{"formula": "ScZn3B", "sg": "Pm-3m, cubic", "xc": "r2SCAN", "theoretical density [g/cm3]": 5.722, "average nearest-neighbor distance ⟨dNN⟩ [angstrom]": 2.264, "lattice parameter a [angstrom]": 4.181, "mean Zn-site bond distance (CN = 2) [angstrom]": 2.091}